Simulation summary

monoclinic ordered Hf0.5Ti0.5Si0.5Ge0.5 (Pm) was studied in DFT (LDA), where its electronic DOS in a window of about ±0.4 eV centered on the Fermi energy equals 0.351 states/eV per atom. hexagonal ordered Zr0.5Ti0.5 (P-6m2) (SL with (m, n) = (3, 3)) was studied in PET-MAD-S 1.6 (machine-learned potential), where its cell volume per atom equals 20.5 Å3/atom. Within PET-OMat-S (machine-learned potential), orthorhombic ordered Mg0.25Zn0.25Cd0.5Te (Pmm2) (SL with (m, n) = (1, 1)) is found to have an arithmetic mean of the Voigt and Reuss shear moduli of 14.14 GPa, a Young's modulus E in the Hill approximation of 37.51 GPa, a Poisson's ratio (Voigt–Reuss–Hill average) of 0.327, a longitudinal acoustic velocity (polycrystalline average) of 3.306 km/s, an aggregate shear-wave velocity VS of 1.678 km/s and an elastic Debye temperature θD of 172.7 K. Within PBE+D3(BJ), a sheet of SSeSn (2L, θ = 180°, S atop Se) (remark: doubtful) is found to have a valence band maximum below the vacuum level of 5.63 eV.